Computed values

| Crystal | Symmetry | Case | Method | Remark | Result |
|---|---|---|---|---|---|
| LaGaSi | P-6m2 | - | DFT-r2SCAN | doubtful: two programs disagree under PBEsol | mean distance to the nearest neighbour 2.702 Å; lattice constant a 4.173 Å; lattice constant c 4.472 Å; mean distance from the Ga site to its 3 nearest neighbours 2.409 Å |
| Mg7Se2Te5 | R3m | +3.6% shear strain between [11-20] and [0001] | DFT-HSE06 | - | mean distance to the nearest neighbour 2.695 Å; shortest distance from Mg to its first shell of neighbours 2.576 Å; longest distance from Mg to its first shell of neighbours 2.796 Å |
| Ba₃CdO₄ | Cmmm, No. 65 | lattice fixed to that of Ba₃SrO₄ | DFT-r2SCAN | - | mean distance to the nearest neighbour 2.664 Å; mean distance from the Cd site to its 6 nearest neighbours 2.659 Å |
| Cu₅Au | C2/m, No. 12 | lattice fixed to that of Cu₅In | DFT-PBEsol | - | mean distance to the nearest neighbour 2.587 Å; mean distance from the Au site to its 12 nearest neighbours 2.643 Å |